Simulation summary

[r²SCAN+rVV10] HgSb4Se7 (P-3m1): formation energy = -0.25 eV atom⁻¹
[r²SCAN] ZrNiP (P-6m2): formation energy = -1.25 eV atom⁻¹
[r²SCAN] PtPd2Ba (R-3m): formation energy = -0.55 eV atom⁻¹
[r²SCAN] Sr5Ru2N6 (C2/c): formation energy = -0.61 eV atom⁻¹